Relaxed structures from a DFT study of the etch step (*N)3SiF + HF(g) + NH3(g) → (*N)2SiF2 + *NH + NH3(g) (HF breaking the Si-N back bond, with NH3 as the proton's relay) on β-Si3N4(10-10) with 4.5 NH2 and 4.5 NH per nm²

They can include metastable forms, forms that only their symmetry keeps from distorting, and reference structures, such as a clean host or a free molecule. Many lattices were held, and may come from another functional. Learned potentials proposed many of the starting structures, and made any amorphous part.

A slab (2 F, 32 H, 54 N and 36 Si atoms), relaxed in r2SCAN+rVV10 with the first 48 atoms held:
124
Lattice="11.5584 0 0 -1.5723 11.451 0 0 0 25" pbc="T T F"
H 10.957 0.417 6
H 8.768 2.325 6
H 6.58 4.234 6
H 4.391 6.142 6
H 2.203 8.051 6
H 0.014 9.96 6
H 4.838 0.961 7.159
H 2.649 2.869 7.159
H 0.461 4.778 7.159
H 9.831 6.686 7.159
H 7.642 8.595 7.159
H 5.454 10.504 7.159
Si 10.872 0.317 7.477
Si 8.683 2.225 7.477
Si 6.495 4.134 7.477
Si 4.306 6.042 7.477
Si 2.118 7.951 7.477
Si -0.071 9.859 7.477
N 5.232 0.477 7.955
N 9.247 0.663 7.975
N 3.044 2.386 7.955
N 7.058 2.571 7.975
N 0.855 4.294 7.955
N 4.87 4.48 7.975
N 10.225 6.203 7.955
N 2.681 6.388 7.975
N 8.037 8.111 7.955
N 0.493 8.297 7.975
N 5.848 10.02 7.955
N 9.863 10.205 7.975
N 0.355 1.511 8.179
N 9.725 3.42 8.179
N 7.536 5.328 8.179
N 5.348 7.237 8.179
N 3.159 9.145 8.179
N 0.971 11.054 8.179
Si 1.998 1.187 8.629
Si -0.191 3.095 8.629
Si 9.18 5.003 8.629
Si 6.991 6.912 8.629
Si 4.803 8.82 8.629
Si 2.614 10.729 8.629
Si 6.138 1.516 8.997
Si 3.95 3.425 8.997
Si 1.761 5.333 8.997
Si -0.427 7.242 8.997
Si 8.943 9.15 8.997
Si 6.754 11.059 8.997
N 5.061 2.497 9.948
N 2.876 4.417 9.949
N 7.254 0.597 9.951
N 0.69 6.325 9.951
N 10.058 8.24 9.951
N 7.874 10.146 9.955
N 2.11 1.277 10.342
N -0.076 3.194 10.349
N 2.748 10.836 10.347
N 9.291 5.09 10.357
N 7.109 6.999 10.358
N 4.925 8.909 10.354
Si 3.253 0.38 11.282
Si 1.054 2.282 11.288
Si 10.421 4.181 11.31
Si 8.223 6.078 11.312
Si 6.04 7.986 11.312
Si 3.867 9.912 11.298
Si 7.377 0.73 11.68
Si 5.18 2.625 11.674
Si 2.993 4.538 11.679
Si 0.816 6.43 11.683
Si 10.167 8.349 11.68
Si 7.986 10.272 11.686
N 6.821 2.308 12.148
N 4.629 4.196 12.148
N 9.012 0.4 12.167
N 2.459 6.121 12.175
N 0.25 8.014 12.151
N 9.628 9.932 12.189
N 0.142 1.232 12.323
N 4.138 1.425 12.291
N 1.953 3.33 12.285
N -0.24 5.243 12.305
N 9.133 7.142 12.309
N 2.938 8.867 12.328
N 6.957 9.052 12.287
N 0.757 10.766 12.295
N 4.773 10.966 12.282
N 9.517 3.144 12.368
N 7.321 5.051 12.387
N 5.143 6.948 12.376
Si 1.32 9.214 12.719
Si 10.085 1.576 12.836
Si 7.888 3.473 12.841
Si 5.677 5.373 12.836
Si -0.85 11.138 12.777
Si 3.52 7.325 12.877
H 9.482 6.699 13.15
H 2.097 2.979 13.229
H -0.029 4.903 13.246
H 7.105 8.754 13.242
H 3.875 1.441 13.271
H 4.78 10.775 13.274
F 1.205 9.136 14.341
N 5.421 5.168 14.529
N -0.718 11.196 14.546
N 10.114 1.346 14.555
N 7.854 3.204 14.552
N 3.474 7.404 14.581
H 1.663 5.161 14.718
H 1.616 0.827 14.75
F 2.223 1.755 14.829
H 4.931 4.355 14.869
H 9.195 1.507 14.958
H 10.753 2.001 15.003
H 6.944 3.297 14.982
H -0.276 10.386 14.967
H 9.928 11.392 14.967
H 8.52 3.755 15.084
N 0.97 4.542 15.136
H 3.876 6.645 15.109
H 2.73 7.892 15.055
H 1.402 3.62 15.199
H 6.024 5.575 15.228
H 0.835 4.872 16.087

A slab (2 F, 32 H, 54 N and 36 Si atoms), relaxed in r2SCAN+rVV10 with the first 48 atoms held:
124
Lattice="11.5584 0 0 -1.5723 11.451 0 0 0 25" pbc="T T F"
H 10.957 0.417 6
H 8.768 2.325 6
H 6.58 4.234 6
H 4.391 6.142 6
H 2.203 8.051 6
H 0.014 9.96 6
H 4.838 0.961 7.159
H 2.649 2.869 7.159
H 0.461 4.778 7.159
H 9.831 6.686 7.159
H 7.642 8.595 7.159
H 5.454 10.504 7.159
Si 10.872 0.317 7.477
Si 8.683 2.225 7.477
Si 6.495 4.134 7.477
Si 4.306 6.042 7.477
Si 2.118 7.951 7.477
Si -0.071 9.859 7.477
N 5.232 0.477 7.955
N 9.247 0.663 7.975
N 3.044 2.386 7.955
N 7.058 2.571 7.975
N 0.855 4.294 7.955
N 4.87 4.48 7.975
N 10.225 6.203 7.955
N 2.681 6.388 7.975
N 8.037 8.111 7.955
N 0.493 8.297 7.975
N 5.848 10.02 7.955
N 9.863 10.205 7.975
N 0.355 1.511 8.179
N 9.725 3.42 8.179
N 7.536 5.328 8.179
N 5.348 7.237 8.179
N 3.159 9.145 8.179
N 0.971 11.054 8.179
Si 1.998 1.187 8.629
Si -0.191 3.095 8.629
Si 9.18 5.003 8.629
Si 6.991 6.912 8.629
Si 4.803 8.82 8.629
Si 2.614 10.729 8.629
Si 6.138 1.516 8.997
Si 3.95 3.425 8.997
Si 1.761 5.333 8.997
Si -0.427 7.242 8.997
Si 8.943 9.15 8.997
Si 6.754 11.059 8.997
N 7.252 0.592 9.944
N 5.061 2.498 9.948
N 0.688 6.326 9.949
N 2.877 4.415 9.955
N 10.057 8.239 9.95
N 7.874 10.146 9.954
N 2.106 1.28 10.344
N 2.748 10.837 10.347
N -0.075 3.191 10.353
N 9.296 5.093 10.357
N 7.106 6.996 10.357
N 4.923 8.91 10.352
Si 3.25 0.38 11.283
Si 1.051 2.28 11.297
Si 10.41 4.172 11.307
Si 8.217 6.071 11.31
Si 6.03 7.982 11.308
Si 3.859 9.906 11.297
Si 7.372 0.714 11.668
Si 5.178 2.624 11.678
Si 3.005 4.534 11.692
Si 0.818 6.429 11.678
Si 10.164 8.345 11.678
Si 7.982 10.261 11.686
N 6.82 2.287 12.128
N 0.245 8.007 12.149
N 9.003 0.386 12.168
N 4.644 4.196 12.17
N 2.452 6.114 12.169
N 9.621 9.925 12.191
N 0.13 1.234 12.334
N 4.131 1.427 12.288
N 1.945 3.334 12.309
N -0.243 5.236 12.312
N 9.132 7.134 12.308
N 2.93 8.865 12.329
N 6.954 9.04 12.293
N 0.745 10.76 12.281
N 4.773 10.952 12.283
N 9.505 3.138 12.368
N 7.321 5.036 12.371
N 5.12 6.952 12.358
Si 1.311 9.213 12.718
Si 10.066 1.569 12.841
Si 7.862 3.462 12.826
Si -0.858 11.135 12.778
Si 5.683 5.399 12.861
Si 3.503 7.319 12.875
H 0.124 4.756 13.126
H 9.503 6.671 13.129
H 2.171 2.938 13.219
H 7.208 8.658 13.195
H 4.894 10.662 13.243
H 3.885 1.425 13.275
F 1.18 9.145 14.336
N 7.615 3.265 14.525
N -0.723 11.196 14.544
N 10.073 1.345 14.556
N 5.472 5.377 14.571
N 3.438 7.39 14.583
H 1.732 0.734 14.726
F 2.44 1.587 14.78
H 7.228 2.388 14.841
H 11.513 0.05 14.947
H 9.167 1.201 14.979
H 5.909 4.572 15.009
H 5.798 6.219 15.032
H 2.687 7.909 15.012
H -0.373 10.355 14.988
H 10.558 2.103 15.051
H 3.665 6.543 15.086
H 8.3 3.614 15.181
H 0.663 4.485 15.354
H 1.237 2.96 15.453
N 0.448 3.558 15.712
H 0.479 3.647 16.723

A slab (2 F, 32 H, 54 N and 36 Si atoms), relaxed in r2SCAN+rVV10 with the first 48 atoms held:
124
Lattice="11.5584 0 0 -1.5723 11.451 0 0 0 25" pbc="T T F"
H 10.957 0.417 6
H 8.768 2.325 6
H 6.58 4.234 6
H 4.391 6.142 6
H 2.203 8.051 6
H 0.014 9.96 6
H 4.838 0.961 7.159
H 2.649 2.869 7.159
H 0.461 4.778 7.159
H 9.831 6.686 7.159
H 7.642 8.595 7.159
H 5.454 10.504 7.159
Si 10.872 0.317 7.477
Si 8.683 2.225 7.477
Si 6.495 4.134 7.477
Si 4.306 6.042 7.477
Si 2.118 7.951 7.477
Si -0.071 9.859 7.477
N 5.232 0.477 7.955
N 9.247 0.663 7.975
N 3.044 2.386 7.955
N 7.058 2.571 7.975
N 0.855 4.294 7.955
N 4.87 4.48 7.975
N 10.225 6.203 7.955
N 2.681 6.388 7.975
N 8.037 8.111 7.955
N 0.493 8.297 7.975
N 5.848 10.02 7.955
N 9.863 10.205 7.975
N 0.355 1.511 8.179
N 9.725 3.42 8.179
N 7.536 5.328 8.179
N 5.348 7.237 8.179
N 3.159 9.145 8.179
N 0.971 11.054 8.179
Si 1.998 1.187 8.629
Si -0.191 3.095 8.629
Si 9.18 5.003 8.629
Si 6.991 6.912 8.629
Si 4.803 8.82 8.629
Si 2.614 10.729 8.629
Si 6.138 1.516 8.997
Si 3.95 3.425 8.997
Si 1.761 5.333 8.997
Si -0.427 7.242 8.997
Si 8.943 9.15 8.997
Si 6.754 11.059 8.997
N 7.25 0.597 9.949
N 0.691 6.33 9.946
N 5.065 2.499 9.951
N 2.87 4.412 9.951
N 10.057 8.239 9.951
N 7.873 10.141 9.951
N 2.107 1.277 10.346
N 2.747 10.834 10.346
N -0.075 3.187 10.353
N 9.299 5.089 10.36
N 7.111 7 10.354
N 4.928 8.91 10.353
Si 3.252 0.377 11.283
Si 1.048 2.273 11.296
Si 10.413 4.167 11.312
Si 8.217 6.073 11.307
Si 6.035 7.98 11.31
Si 3.865 9.909 11.296
Si 7.37 0.733 11.677
Si 5.189 2.621 11.683
Si 2.986 4.532 11.683
Si 0.817 6.434 11.674
Si 10.163 8.343 11.68
Si 7.979 10.256 11.68
N 9.002 0.381 12.136
N 0.245 8.009 12.145
N 6.832 2.311 12.177
N 4.615 4.186 12.151
N 2.451 6.117 12.167
N 9.621 9.924 12.196
N 0.133 1.228 12.338
N 4.135 1.425 12.288
N 1.929 3.335 12.312
N 7.3 5.04 12.347
N -0.234 5.233 12.316
N 9.138 7.126 12.308
N 2.934 8.86 12.319
N 6.956 9.037 12.294
N 0.752 10.758 12.288
N 4.767 10.965 12.279
N 9.523 3.121 12.372
N 5.133 6.937 12.361
Si 1.318 9.208 12.714
Si 10.061 1.542 12.828
Si 5.672 5.364 12.823
Si -0.853 11.131 12.782
Si 7.904 3.501 12.876
Si 3.516 7.318 12.872
H 0.217 4.716 13.064
H 9.494 6.668 13.14
H 2.166 2.93 13.216
H 7.195 8.667 13.205
H 3.905 1.408 13.277
H 4.794 10.753 13.267
F 1.2 9.122 14.334
N 9.997 1.223 14.522
N 5.45 5.153 14.517
N -0.691 11.202 14.549
N 7.976 3.519 14.588
N 3.497 7.404 14.577
H 1.701 0.793 14.728
F 2.366 1.686 14.787
H 9.121 0.881 14.893
H 4.965 4.339 14.862
H 8.689 2.966 15.036
H 2.698 7.806 15.043
H -0.275 10.381 14.977
H 9.967 11.435 14.974
H 7.134 3.57 15.137
H 3.887 6.615 15.072
H 10.46 1.884 15.158
H 6.08 5.55 15.198
H -0.128 4.196 15.355
H 0.988 2.987 15.481
N 0.102 3.339 15.848
H 0.263 3.599 16.815
